Calculations on Ta_Si at a 90° Si-core Shockley partial on the (0001) basal plane of SiC [P6₃mc, No. 186] (4H polytype, Burgers vector 1/3⟨1-100⟩, line along ⟨11-20⟩, glide plane (0001), core structure: glide set, with the double-period reconstruction, one defect per 12.3 Å of line) with r²SCAN (remark: this method missed its lab check in Si) yield an E_b to the dislocation (E_b > 0 attractive), E_F − E_VBM = 0.48 eV of 0.98 eV and an E_b to the dislocation (E_b > 0 attractive), E_F − E_VBM = 2.4 eV of 1.55 eV.
With r²SCAN, we obtain for Ca interstitial at the 90° Shockley partial dislocation in Si [Fd3̄m, No. 227] (Burgers vector 1/6⟨112⟩, line along ⟨110⟩, glide plane (111), core structure: glide set, with the single-period reconstruction, one defect per 15.4 Å of line) (remark: this method missed its lab check; the clean core has a lower form, which was corrected for) a segregation energy to the dislocation for charge state +2, sign chosen so that positive means attraction of 2.10 eV and a segregation energy to the dislocation for charge state +1, sign chosen so that positive means attraction of 2.19 eV.